Calculated properties

We ran BEEF-vdW on the orthorhombic MgHg₂Se₃ (100) surface in Imm2, #44 (10.8 Å film) and found that its ionization energy is 5.83 eV.

We ran rVV10 on a 2D sheet of monoclinic Sn₂TeSe₆ in C2/m, #12 (2 layers) and found that its ionization energy is 5.74 eV.

We ran LDA on the tetragonal Be₂SnSiP₄ (100) surface in I4̄, #82 (10.5 Å film) and found that its ionization energy is 4.96 eV.

When the cubic TlAt (001) surface in Fm3̄m, #225 (7.0 Å film) is calculated with HISS (remark: doubtful: the k-points may have missed a band edge, or a crossing of bands), the ionization energy is 5.78 eV.

We ran HISS+SOC on the hexagonal AuCuGa₂O₄ (112̄0) surface in P6̄m2, #187 (6.0 Å film) and found that its ionization energy is 5.40 eV.

When the (010) surface of Na2AuCoO4 in Amm2 (5.4 Å film) is calculated with HISS (remark: not the ground state), the ionization energy is 6.07 eV.

When the orthorhombic BiNbO₄ (110) surface in Cmc2₁, #36 (7.6 Å film) is calculated with r²SCAN, the ionization energy is 7.01 eV.

We ran PBEsol on the tetragonal SrPdTe (110) surface in I4₁md, #109 (14.1 Å film) and found that its ionization energy is 3.73 eV.